Relaxed structures from a DFT study of these cases, among others:
- the reaction O(surface) + 2 HF(g) → 2 F(surface) + H2O(g) on fluorinated rutile GeO2(110), with 5.6 terminal F and 5.6 bridging F per nm², after replacing 0.9 O per nm² by 2 F each
- the reaction O(surface) + F2(g) → 2 F(surface) + 1/2 O2(g) on fluorinated rutile GeO2(110), with 5.6 terminal F and 5.6 bridging F per nm², after replacing 0.9 O per nm² by 2 F each
- the removal of one surface atom as GeF4(g) on fluorinated rutile GeO2(110), with 5.6 terminal F and 5.6 bridging F per nm², after replacing 0.9 O per nm² by 2 F each
- the reaction O(surface) + 2 HF(g) → 2 F(surface) + H2O(g) on fluorinated rutile GeO2(110), with 5.6 terminal F and 5.6 bridging F per nm², after replacing 1.9 O per nm² by 2 F each
- the reaction O(surface) + F2(g) → 2 F(surface) + 1/2 O2(g) on fluorinated rutile GeO2(110), with 5.6 terminal F and 5.6 bridging F per nm², after replacing 1.9 O per nm² by 2 F each
- the removal of one surface atom as GeF4(g) on fluorinated rutile GeO2(110), with 5.6 terminal F and 5.6 bridging F per nm², after replacing 1.9 O per nm² by 2 F each
- the reaction O(surface) + 2 HF(g) → 2 F(surface) + H2O(g) on fluorinated rutile GeO2(110), with 5.6 terminal F and 5.6 bridging F per nm², after replacing 2.8 O per nm² by 2 F each
- the reaction O(surface) + F2(g) → 2 F(surface) + 1/2 O2(g) on fluorinated rutile GeO2(110), with 5.6 terminal F and 5.6 bridging F per nm², after replacing 2.8 O per nm² by 2 F each

They can include metastable forms and reference structures, such as a clean host or a free molecule. Learned potentials proposed many of the starting structures, and made any amorphous part.

The surface at one coverage (F32Ge48O80), relaxed in r2SCAN+rVV10 with the first 78 atoms held:
160
Lattice="10.6193 0 0 3.3333 10.0826 0 0 0 32" pbc="T T F"
F 0 0 2
F 2.326 1.68 2
F 4.652 3.361 2
F 6.977 5.041 2
F 9.302 6.722 2
F 11.627 8.402 2
F 6.473 0.841 2.663
F 8.798 2.521 2.663
F 11.123 4.201 2.662
F 2.83 5.882 2.662
F 5.155 7.562 2.662
F 7.481 9.243 2.663
Ge 0 0.001 3.717
Ge 2.326 1.681 3.717
Ge 4.651 3.361 3.717
Ge 6.977 5.042 3.717
Ge 9.302 6.722 3.717
Ge 11.627 8.403 3.717
O 8.725 0.173 3.83
O 4.22 1.508 3.831
O 11.05 1.853 3.83
O 6.546 3.189 3.831
O 2.756 3.534 3.83
O 8.871 4.869 3.831
O 5.082 5.214 3.83
O 11.196 6.55 3.831
O 7.407 6.895 3.83
O 2.903 8.23 3.83
O 9.733 8.575 3.83
O 5.228 9.91 3.83
Ge 5.31 0.001 3.934
Ge 7.635 1.681 3.934
Ge 9.961 3.361 3.934
Ge 1.667 5.042 3.933
Ge 3.992 6.722 3.933
Ge 6.318 8.403 3.934
O 6.473 0.841 5.081
O 8.798 2.521 5.082
O 11.123 4.201 5.081
O 2.829 5.882 5.081
O 5.155 7.562 5.081
O 7.48 9.243 5.081
O 0.001 0 5.687
O 2.326 1.681 5.687
O 4.651 3.361 5.687
O 6.977 5.041 5.687
O 9.302 6.722 5.687
O 11.628 8.402 5.687
Ge 1.163 0.84 6.883
Ge 3.489 2.521 6.883
Ge 5.814 4.201 6.883
Ge 8.139 5.882 6.883
Ge 10.465 7.562 6.883
Ge 12.79 9.243 6.883
O 8.341 0.704 6.957
Ge 6.473 0.84 7.008
O 4.604 0.977 6.957
O 10.666 2.385 6.957
Ge 8.798 2.521 7.009
O 6.93 2.657 6.957
O 2.373 4.065 6.957
Ge 11.123 4.201 7.009
O 9.255 4.338 6.958
O 4.698 5.745 6.957
Ge 2.83 5.882 7.008
O 11.58 6.018 6.957
O 7.023 7.426 6.957
Ge 5.155 7.562 7.008
O 3.287 7.699 6.958
O 9.349 9.106 6.957
Ge 7.481 9.243 7.008
O 5.612 9.379 6.957
O 0 0.001 8.112
O 2.326 1.681 8.112
O 4.651 3.361 8.112
O 6.976 5.042 8.112
O 9.302 6.722 8.112
O 11.627 8.403 8.112
O 6.467 0.838 8.875
O 8.803 2.529 8.871
O 11.121 4.204 8.875
O 2.826 5.88 8.882
O 5.158 7.565 8.891
O 7.476 9.24 8.893
Ge 0 -0.001 9.962
O 8.758 0.139 10.037
O 4.191 1.54 10.05
Ge 2.326 1.681 9.966
O 6.525 3.231 10.046
O 2.78 3.49 10.044
Ge 6.975 5.044 9.967
O 5.113 5.183 10.049
Ge 9.302 6.725 9.971
O 2.881 8.27 10.049
O 9.752 8.539 10.05
Ge 5.308 0.002 10.119
Ge 7.633 1.677 10.074
O 11.083 1.807 10.06
Ge 4.651 3.362 10.065
Ge 9.971 3.372 10.101
O 8.836 4.916 10.068
Ge 12.28 5.034 10.116
O 11.161 6.586 10.056
Ge 3.988 6.722 10.109
O 7.438 6.853 10.075
Ge 6.316 8.403 10.123
Ge 11.627 8.404 10.065
O 5.197 9.953 10.071
O 6.488 0.852 11.282
O 8.808 2.511 11.252
O 11.117 4.182 11.294
O 2.819 5.88 11.285
O 5.158 7.569 11.312
O 7.473 9.241 11.317
F 2.373 1.709 11.883
F 6.924 5.009 11.891
F 9.344 6.771 11.895
F 13.905 10.047 11.883
O 4.647 3.368 11.996
O 11.623 8.429 11.998
O 4.594 1.021 13.105
F 10.672 2.264 13.133
Ge 8.789 2.563 13.122
O 2.337 4.03 13.117
O 4.7 5.722 13.1
O 11.537 6.043 13.143
F 7.013 7.444 13.073
O 3.253 7.725 13.101
O 9.375 9.103 13.111
F 5.611 9.38 13.068
O 8.393 0.743 13.155
Ge 6.487 0.867 13.24
Ge 3.443 2.517 13.205
O 6.935 2.704 13.157
Ge 5.829 4.234 13.208
O 9.282 4.251 13.249
Ge 2.8 5.869 13.229
Ge 10.437 7.557 13.208
Ge 12.822 9.275 13.208
Ge 11.077 4.234 13.313
Ge 5.091 7.527 13.26
Ge 7.533 9.296 13.262
F 2.518 1.784 14.441
F 4.634 3.371 14.399
F 11.625 8.434 14.402
F 6.751 4.928 14.468
F 9.486 6.896 14.468
F 13.786 9.933 14.458
F 2.826 5.88 14.949
F 6.494 0.861 14.963
O 5.165 7.579 15
O 7.463 9.242 15.002
F 8.894 2.449 15.137
O 11.223 4.063 15.101
Ge 6.261 8.482 15.995
Ge 9.888 3.64 16.066
F 8.784 4.82 16.525
F 5.417 9.646 16.891
F 7.004 7.458 17.117
F 10.308 2.743 17.424

The surface at one coverage (F32Ge48O80), relaxed in r2SCAN+rVV10 with the first 78 atoms held:
160
Lattice="10.6193 0 0 3.3333 10.0826 0 0 0 32" pbc="T T F"
F 0 0 2
F 2.326 1.68 2
F 4.652 3.361 2
F 6.977 5.041 2
F 9.302 6.722 2
F 11.627 8.402 2
F 6.473 0.841 2.663
F 8.798 2.521 2.663
F 11.123 4.201 2.662
F 2.83 5.882 2.662
F 5.155 7.562 2.662
F 7.481 9.243 2.663
Ge 0 0.001 3.717
Ge 2.326 1.681 3.717
Ge 4.651 3.361 3.717
Ge 6.977 5.042 3.717
Ge 9.302 6.722 3.717
Ge 11.627 8.403 3.717
O 8.725 0.173 3.83
O 4.22 1.508 3.831
O 11.05 1.853 3.83
O 6.546 3.189 3.831
O 2.756 3.534 3.83
O 8.871 4.869 3.831
O 5.082 5.214 3.83
O 11.196 6.55 3.831
O 7.407 6.895 3.83
O 2.903 8.23 3.83
O 9.733 8.575 3.83
O 5.228 9.91 3.83
Ge 5.31 0.001 3.934
Ge 7.635 1.681 3.934
Ge 9.961 3.361 3.934
Ge 1.667 5.042 3.933
Ge 3.992 6.722 3.933
Ge 6.318 8.403 3.934
O 6.473 0.841 5.081
O 8.798 2.521 5.082
O 11.123 4.201 5.081
O 2.829 5.882 5.081
O 5.155 7.562 5.081
O 7.48 9.243 5.081
O 0.001 0 5.687
O 2.326 1.681 5.687
O 4.651 3.361 5.687
O 6.977 5.041 5.687
O 9.302 6.722 5.687
O 11.628 8.402 5.687
Ge 1.163 0.84 6.883
Ge 3.489 2.521 6.883
Ge 5.814 4.201 6.883
Ge 8.139 5.882 6.883
Ge 10.465 7.562 6.883
Ge 12.79 9.243 6.883
O 8.341 0.704 6.957
Ge 6.473 0.84 7.008
O 4.604 0.977 6.957
O 10.666 2.385 6.957
Ge 8.798 2.521 7.009
O 6.93 2.657 6.957
O 2.373 4.065 6.957
Ge 11.123 4.201 7.009
O 9.255 4.338 6.958
O 4.698 5.745 6.957
Ge 2.83 5.882 7.008
O 11.58 6.018 6.957
O 7.023 7.426 6.957
Ge 5.155 7.562 7.008
O 3.287 7.699 6.958
O 9.349 9.106 6.957
Ge 7.481 9.243 7.008
O 5.612 9.379 6.957
O 0 0.001 8.112
O 2.326 1.681 8.112
O 4.651 3.361 8.112
O 6.976 5.042 8.112
O 9.302 6.722 8.112
O 11.627 8.403 8.112
O 6.474 0.823 8.87
O 8.811 2.524 8.88
O 11.119 4.217 8.887
O 2.808 5.908 8.887
O 5.146 7.584 8.893
O 7.473 9.241 8.88
Ge 10.617 0.006 9.992
O 4.185 1.524 10.018
Ge 2.325 1.691 9.99
Ge 7.618 1.706 10.05
O 11.066 1.826 10.034
O 6.529 3.214 9.998
O 2.754 3.505 9.994
O 8.872 4.919 10.048
O 5.098 5.197 9.986
Ge 9.293 6.723 9.952
O 7.452 6.882 10.026
Ge 11.617 8.402 10.014
O 9.748 8.539 10.039
Ge 5.29 0.005 10.077
O 8.743 0.144 10.052
Ge 4.651 3.373 10.081
Ge 9.964 3.382 10.088
Ge 1.675 5.037 10.103
Ge 6.968 5.045 10.062
O 11.159 6.582 10.069
Ge 4.005 6.704 10.095
O 2.872 8.27 10.081
Ge 6.326 8.397 10.103
O 5.199 9.948 10.061
O 6.496 0.835 11.264
O 8.794 2.522 11.29
O 11.126 4.184 11.327
O 2.834 5.886 11.31
O 5.17 7.555 11.317
O 7.491 9.235 11.311
F 6.984 5.069 11.803
O 10.607 0.055 11.934
O 2.306 1.739 11.918
O 4.636 3.395 11.874
F 9.326 6.793 11.922
O 11.569 8.407 11.966
Ge 3.585 2.61 12.997
Ge 12.784 9.247 13.049
Ge 6.469 0.824 13.118
Ge 1.194 0.892 13.088
O 4.61 1.022 13.105
Ge 8.8 2.486 13.143
F 9.254 4.317 13.117
F 4.677 5.815 13.119
O 11.528 6.043 13.128
F 7.005 7.482 13.118
O 3.248 7.767 13.116
O 5.584 9.451 13.124
O 8.368 0.668 13.239
O 10.639 2.362 13.234
O 6.932 2.655 13.184
O 2.424 4.087 13.209
Ge 11.176 4.201 13.243
Ge 2.778 5.932 13.23
Ge 10.416 7.547 13.21
Ge 5.108 7.652 13.206
O 9.366 9.116 13.196
Ge 7.468 9.32 13.24
O 2.351 1.73 14.341
F 3.347 10.077 14.335
F 11.703 8.446 14.37
F 4.67 3.163 14.517
F 9.516 6.906 14.507
F 6.779 4.81 14.736
Ge 6.549 3.143 14.946
F 2.863 5.971 14.942
F 5.194 7.552 14.905
F 6.389 1.131 14.961
F 8.513 2.753 14.981
F 11.048 4.191 14.963
F 7.443 9.256 14.952
Ge 2.177 2.018 16.096
F 11.175 1.728 16.459
F 2.699 3.566 16.483
F 6.323 3.007 16.612
F 3.139 0.916 16.925

The surface at one coverage (F36Ge48O78), relaxed in r2SCAN+rVV10 with the first 78 atoms held:
162
Lattice="10.6193 0 0 3.3333 10.0826 0 0 0 32" pbc="T T F"
F 0 0 2
F 2.326 1.68 2
F 4.652 3.361 2
F 6.977 5.041 2
F 9.302 6.722 2
F 11.627 8.402 2
F 6.473 0.841 2.663
F 8.798 2.521 2.663
F 11.123 4.201 2.662
F 2.83 5.882 2.662
F 5.155 7.562 2.662
F 7.481 9.243 2.663
Ge 0 0.001 3.717
Ge 2.326 1.681 3.717
Ge 4.651 3.361 3.717
Ge 6.977 5.042 3.717
Ge 9.302 6.722 3.717
Ge 11.627 8.403 3.717
O 8.725 0.173 3.83
O 4.22 1.508 3.831
O 11.05 1.853 3.83
O 6.546 3.189 3.831
O 2.756 3.534 3.83
O 8.871 4.869 3.831
O 5.082 5.214 3.83
O 11.196 6.55 3.831
O 7.407 6.895 3.83
O 2.903 8.23 3.83
O 9.733 8.575 3.83
O 5.228 9.91 3.83
Ge 5.31 0.001 3.934
Ge 7.635 1.681 3.934
Ge 9.961 3.361 3.934
Ge 1.667 5.042 3.933
Ge 3.992 6.722 3.933
Ge 6.318 8.403 3.934
O 6.473 0.841 5.081
O 8.798 2.521 5.082
O 11.123 4.201 5.081
O 2.829 5.882 5.081
O 5.155 7.562 5.081
O 7.48 9.243 5.081
O 0.001 0 5.687
O 2.326 1.681 5.687
O 4.651 3.361 5.687
O 6.977 5.041 5.687
O 9.302 6.722 5.687
O 11.628 8.402 5.687
Ge 1.163 0.84 6.883
Ge 3.489 2.521 6.883
Ge 5.814 4.201 6.883
Ge 8.139 5.882 6.883
Ge 10.465 7.562 6.883
Ge 12.79 9.243 6.883
O 8.341 0.704 6.957
Ge 6.473 0.84 7.008
O 4.604 0.977 6.957
O 10.666 2.385 6.957
Ge 8.798 2.521 7.009
O 6.93 2.657 6.957
O 2.373 4.065 6.957
Ge 11.123 4.201 7.009
O 9.255 4.338 6.958
O 4.698 5.745 6.957
Ge 2.83 5.882 7.008
O 11.58 6.018 6.957
O 7.023 7.426 6.957
Ge 5.155 7.562 7.008
O 3.287 7.699 6.958
O 9.349 9.106 6.957
Ge 7.481 9.243 7.008
O 5.612 9.379 6.957
O 0 0.001 8.112
O 2.326 1.681 8.112
O 4.651 3.361 8.112
O 6.976 5.042 8.112
O 9.302 6.722 8.112
O 11.627 8.403 8.112
O 6.467 0.838 8.876
O 8.802 2.527 8.869
O 11.122 4.204 8.873
O 2.828 5.881 8.882
O 5.158 7.564 8.891
O 7.477 9.241 8.893
Ge 0 0 9.963
O 8.757 0.137 10.038
Ge 2.327 1.681 9.966
O 6.524 3.231 10.047
O 2.782 3.491 10.043
Ge 6.974 5.043 9.969
O 5.111 5.184 10.05
Ge 9.302 6.725 9.973
O 2.881 8.269 10.049
O 9.752 8.54 10.05
Ge 5.31 0.002 10.119
O 4.191 1.54 10.05
Ge 7.632 1.676 10.078
O 11.083 1.807 10.058
Ge 4.651 3.362 10.069
Ge 9.967 3.37 10.095
O 8.837 4.916 10.066
Ge 1.666 5.037 10.11
O 11.162 6.585 10.054
Ge 3.987 6.721 10.113
O 7.437 6.853 10.075
Ge 6.316 8.403 10.117
Ge 11.627 8.403 10.069
O 5.197 9.953 10.07
O 8.808 2.507 11.249
O 6.485 0.853 11.285
O 11.124 4.182 11.282
O 2.818 5.883 11.29
O 5.159 7.572 11.312
O 7.47 9.24 11.314
F 2.373 1.708 11.882
F 6.919 5.012 11.892
F 9.349 6.773 11.894
F 13.907 10.043 11.882
O 4.646 3.368 12
O 11.625 8.423 12.005
O 4.587 1.016 13.117
F 10.679 2.274 13.118
Ge 8.791 2.58 13.127
O 2.33 4.03 13.122
O 4.704 5.726 13.11
F 7.006 7.447 13.086
O 3.259 7.73 13.123
O 9.372 9.102 13.112
F 5.618 9.372 13.09
O 8.395 0.75 13.156
Ge 6.486 0.865 13.247
Ge 3.44 2.516 13.211
O 6.935 2.704 13.16
Ge 5.831 4.234 13.216
O 9.285 4.265 13.195
Ge 2.802 5.868 13.245
O 11.536 6.036 13.167
Ge 5.1 7.533 13.247
Ge 10.435 7.557 13.222
Ge 7.527 9.29 13.247
Ge 12.82 9.28 13.213
Ge 11.065 4.228 13.26
F 2.509 1.793 14.445
F 4.631 3.372 14.402
F 11.631 8.442 14.408
F 13.8 9.959 14.444
F 6.756 4.921 14.474
F 9.477 6.903 14.47
F 5.223 7.618 14.937
F 7.415 9.189 14.936
F 6.485 0.855 14.968
F 11.141 3.971 15.012
F 2.83 5.866 14.964
F 8.903 2.459 15.11
Ge 9.725 3.04 16.604
F 5.386 9.93 16.734
F 9.543 4.694 16.819
O 11.186 2.18 16.861
F 13.266 9.732 17.185
Ge 0.717 0.55 17.476
F 8.574 2.374 17.663
F 0.981 0.608 19.144

The surface at one coverage (F36Ge48O78), relaxed in r2SCAN+rVV10 with the first 78 atoms held:
162
Lattice="10.6193 0 0 3.3333 10.0826 0 0 0 32" pbc="T T F"
F 0 0 2
F 2.326 1.68 2
F 4.652 3.361 2
F 6.977 5.041 2
F 9.302 6.722 2
F 11.627 8.402 2
F 6.473 0.841 2.663
F 8.798 2.521 2.663
F 11.123 4.201 2.662
F 2.83 5.882 2.662
F 5.155 7.562 2.662
F 7.481 9.243 2.663
Ge 0 0.001 3.717
Ge 2.326 1.681 3.717
Ge 4.651 3.361 3.717
Ge 6.977 5.042 3.717
Ge 9.302 6.722 3.717
Ge 11.627 8.403 3.717
O 8.725 0.173 3.83
O 4.22 1.508 3.831
O 11.05 1.853 3.83
O 6.546 3.189 3.831
O 2.756 3.534 3.83
O 8.871 4.869 3.831
O 5.082 5.214 3.83
O 11.196 6.55 3.831
O 7.407 6.895 3.83
O 2.903 8.23 3.83
O 9.733 8.575 3.83
O 5.228 9.91 3.83
Ge 5.31 0.001 3.934
Ge 7.635 1.681 3.934
Ge 9.961 3.361 3.934
Ge 1.667 5.042 3.933
Ge 3.992 6.722 3.933
Ge 6.318 8.403 3.934
O 6.473 0.841 5.081
O 8.798 2.521 5.082
O 11.123 4.201 5.081
O 2.829 5.882 5.081
O 5.155 7.562 5.081
O 7.48 9.243 5.081
O 0.001 0 5.687
O 2.326 1.681 5.687
O 4.651 3.361 5.687
O 6.977 5.041 5.687
O 9.302 6.722 5.687
O 11.628 8.402 5.687
Ge 1.163 0.84 6.883
Ge 3.489 2.521 6.883
Ge 5.814 4.201 6.883
Ge 8.139 5.882 6.883
Ge 10.465 7.562 6.883
Ge 12.79 9.243 6.883
O 8.341 0.704 6.957
Ge 6.473 0.84 7.008
O 4.604 0.977 6.957
O 10.666 2.385 6.957
Ge 8.798 2.521 7.009
O 6.93 2.657 6.957
O 2.373 4.065 6.957
Ge 11.123 4.201 7.009
O 9.255 4.338 6.958
O 4.698 5.745 6.957
Ge 2.83 5.882 7.008
O 11.58 6.018 6.957
O 7.023 7.426 6.957
Ge 5.155 7.562 7.008
O 3.287 7.699 6.958
O 9.349 9.106 6.957
Ge 7.481 9.243 7.008
O 5.612 9.379 6.957
O 0 0.001 8.112
O 2.326 1.681 8.112
O 4.651 3.361 8.112
O 6.976 5.042 8.112
O 9.302 6.722 8.112
O 11.627 8.403 8.112
O 6.472 0.837 8.876
O 8.806 2.523 8.886
O 11.121 4.196 8.888
O 2.829 5.878 8.876
O 5.162 7.564 8.886
O 7.478 9.238 8.888
O 8.758 0.14 10.046
O 4.189 1.539 10.042
Ge 2.327 1.68 9.965
O 6.527 3.228 10.041
O 2.777 3.492 10.049
Ge 6.977 5.04 9.965
O 5.115 5.181 10.046
O 11.165 6.58 10.042
Ge 9.303 6.721 9.965
O 2.884 8.269 10.041
O 9.753 8.533 10.048
Ge 3.334 10.081 9.965
Ge 7.636 1.68 10.098
O 11.083 1.809 10.069
Ge 4.653 3.36 10.061
Ge 9.964 3.363 10.12
O 8.84 4.912 10.062
Ge 12.283 5.038 10.111
Ge 3.993 6.721 10.098
O 7.44 6.85 10.069
Ge 6.321 8.404 10.119
Ge 11.629 8.401 10.061
O 5.197 9.953 10.062
Ge 8.64 10.079 10.11
O 6.473 0.842 11.275
O 8.805 2.529 11.303
O 11.109 4.199 11.315
O 2.83 5.883 11.276
O 5.162 7.57 11.302
O 7.466 9.241 11.314
F 2.378 1.702 11.875
F 6.939 5.001 11.878
F 9.354 6.743 11.876
F 13.915 10.042 11.878
O 4.659 3.355 11.983
O 11.636 8.396 11.983
O 8.37 0.673 13.088
O 4.59 0.999 13.112
F 10.658 2.393 13.069
O 6.919 2.678 13.111
O 2.388 4.025 13.09
F 9.254 4.316 13.094
O 4.727 5.715 13.088
O 11.566 6.04 13.113
F 7.014 7.434 13.069
O 3.276 7.719 13.111
O 9.365 9.067 13.089
F 5.611 9.357 13.093
Ge 6.481 0.832 13.218
Ge 3.47 2.504 13.19
Ge 8.759 2.478 13.232
Ge 5.845 4.213 13.204
Ge 2.837 5.872 13.219
Ge 5.115 7.52 13.232
Ge 10.446 7.545 13.19
Ge 12.821 9.254 13.204
Ge 11.17 4.23 13.286
Ge 7.527 9.271 13.285
F 2.499 1.773 14.396
F 4.645 3.36 14.389
F 6.8 4.913 14.425
F 9.472 6.818 14.395
F 11.622 8.402 14.389
F 13.777 9.955 14.425
F 6.501 0.81 14.935
F 8.87 2.539 14.928
F 2.857 5.85 14.935
F 5.226 7.58 14.927
O 11.117 4.073 15.005
O 7.481 9.106 15.003
Ge 10.511 4.884 16.408
F 8.827 5 16.447
Ge 6.878 9.919 16.407
F 5.193 10.035 16.446
F 4.199 1.394 16.549
F 11.166 6.441 16.554
F 11.027 3.965 17.725
F 7.395 9.003 17.725

The surface at one coverage (F36Ge48O78), relaxed in r2SCAN+rVV10 with the first 78 atoms held:
162
Lattice="10.6193 0 0 3.3333 10.0826 0 0 0 32" pbc="T T F"
F 0 0 2
F 2.326 1.68 2
F 4.652 3.361 2
F 6.977 5.041 2
F 9.302 6.722 2
F 11.627 8.402 2
F 6.473 0.841 2.663
F 8.798 2.521 2.663
F 11.123 4.201 2.662
F 2.83 5.882 2.662
F 5.155 7.562 2.662
F 7.481 9.243 2.663
Ge 0 0.001 3.717
Ge 2.326 1.681 3.717
Ge 4.651 3.361 3.717
Ge 6.977 5.042 3.717
Ge 9.302 6.722 3.717
Ge 11.627 8.403 3.717
O 8.725 0.173 3.83
O 4.22 1.508 3.831
O 11.05 1.853 3.83
O 6.546 3.189 3.831
O 2.756 3.534 3.83
O 8.871 4.869 3.831
O 5.082 5.214 3.83
O 11.196 6.55 3.831
O 7.407 6.895 3.83
O 2.903 8.23 3.83
O 9.733 8.575 3.83
O 5.228 9.91 3.83
Ge 5.31 0.001 3.934
Ge 7.635 1.681 3.934
Ge 9.961 3.361 3.934
Ge 1.667 5.042 3.933
Ge 3.992 6.722 3.933
Ge 6.318 8.403 3.934
O 6.473 0.841 5.081
O 8.798 2.521 5.082
O 11.123 4.201 5.081
O 2.829 5.882 5.081
O 5.155 7.562 5.081
O 7.48 9.243 5.081
O 0.001 0 5.687
O 2.326 1.681 5.687
O 4.651 3.361 5.687
O 6.977 5.041 5.687
O 9.302 6.722 5.687
O 11.628 8.402 5.687
Ge 1.163 0.84 6.883
Ge 3.489 2.521 6.883
Ge 5.814 4.201 6.883
Ge 8.139 5.882 6.883
Ge 10.465 7.562 6.883
Ge 12.79 9.243 6.883
O 8.341 0.704 6.957
Ge 6.473 0.84 7.008
O 4.604 0.977 6.957
O 10.666 2.385 6.957
Ge 8.798 2.521 7.009
O 6.93 2.657 6.957
O 2.373 4.065 6.957
Ge 11.123 4.201 7.009
O 9.255 4.338 6.958
O 4.698 5.745 6.957
Ge 2.83 5.882 7.008
O 11.58 6.018 6.957
O 7.023 7.426 6.957
Ge 5.155 7.562 7.008
O 3.287 7.699 6.958
O 9.349 9.106 6.957
Ge 7.481 9.243 7.008
O 5.612 9.379 6.957
O 0 0.001 8.112
O 2.326 1.681 8.112
O 4.651 3.361 8.112
O 6.976 5.042 8.112
O 9.302 6.722 8.112
O 11.627 8.403 8.112
O 6.475 0.844 8.88
O 8.797 2.522 8.883
O 11.121 4.199 8.88
O 2.833 5.883 8.881
O 5.154 7.561 8.883
O 7.477 9.241 8.88
Ge 2.321 1.678 10.028
O 11.067 1.812 10.032
O 6.529 3.231 10.039
Ge 4.657 3.365 10.041
Ge 6.979 5.043 9.965
O 5.117 5.184 10.038
O 11.172 6.582 10.011
Ge 9.307 6.726 9.998
Ge 11.622 8.399 9.999
O 9.755 8.542 10.009
O 5.194 9.94 10.033
Ge 13.95 10.081 9.967
O 8.757 0.132 10.069
O 4.196 1.543 10.063
Ge 7.635 1.682 10.103
Ge 9.962 3.359 10.102
O 2.783 3.499 10.061
O 8.839 4.91 10.071
Ge 12.283 5.048 10.101
Ge 3.993 6.72 10.106
O 7.436 6.852 10.072
O 2.873 8.273 10.072
Ge 6.314 8.404 10.102
Ge 8.648 10.078 10.098
O 6.488 0.829 11.29
O 8.797 2.522 11.296
O 11.114 4.205 11.289
O 2.825 5.895 11.291
O 5.157 7.56 11.298
O 7.48 9.234 11.286
F 0.047 0.037 11.886
O 2.294 1.661 11.95
F 6.933 5.012 11.893
F 9.385 6.781 11.876
F 11.539 8.345 11.875
O 4.681 3.384 11.97
F 8.357 0.705 13.084
O 4.589 1.015 13.128
O 10.657 2.362 13.096
Ge 3.477 2.512 13.077
O 6.926 2.674 13.092
O 2.397 4.032 13.135
F 9.25 4.344 13.071
O 4.716 5.738 13.088
O 11.565 6.038 13.095
F 7.032 7.434 13.089
F 3.282 7.705 13.087
O 9.353 9.081 13.097
O 5.581 9.38 13.086
Ge 1.137 0.824 13.219
Ge 6.441 0.842 13.229
Ge 8.797 2.522 13.221
Ge 5.863 4.238 13.231
Ge 11.158 4.195 13.226
Ge 2.823 5.845 13.23
Ge 5.151 7.561 13.231
Ge 7.48 9.284 13.212
Ge 10.461 7.559 13.371
F 0.159 0.14 14.443
O 2.371 1.688 14.392
F 4.59 3.333 14.371
F 9.357 6.768 14.403
F 11.559 8.358 14.398
O 6.828 4.96 14.481
F 6.565 0.821 14.929
F 8.775 2.562 14.929
F 11.048 4.201 14.929
F 2.859 5.934 14.936
F 5.162 7.559 14.93
F 7.424 9.233 14.931
Ge 2.552 1.417 16.17
Ge 7.055 4.734 16.191
F 4.191 1.584 16.492
F 8.686 4.904 16.572
F 5.266 10.001 16.588
F 6.462 3.224 16.671
F 1.691 2.637 16.938
F 6.198 5.915 17.042
